DFT results

Within DFT (r2SCAN), ScZrNi2Sb2 (space group I-42d, No. 122) is found to have a states at the Fermi level of 0.40 per eV per atom.